Calculated properties

ZrHfGeSiO$_{8}$ [Pm, no. 6]
functional: SevenNet-l3i5+D3(BJ) (machine-learned potential)
remark: doubtful: the cell and its end members may not have kept one structure
mixing energy relative to Hf$_{2}$GeSiO$_{8}$ and Zr$_{2}$GeSiO$_{8}$ in the Pm structure: 0.201 meV atom⁻¹